Calculated properties

According to r²SCAN, Ga3Pu [#221] has an electronic DOS in a window of about ±0.4 eV centered on the Fermi energy of 1.036 states/eV per atom and a largest local magnetic moment (spin contribution) of 5.365 Bohr magnetons. At the r²SCAN level, Al3As5Ga4P2 [#44] shows a formation energy of -0.54 eV atom⁻¹. At the r²SCAN level, lead zinc tungstate (Pb2ZnWO6) [#225] shows an electron effective mass m* of 1.41 m_e. At the r²SCAN level, CoNiP [#129] (biaxially strained by +3% in the (100) plane) shows an average in-plane stress (tensile positive) of 9.724 GPa.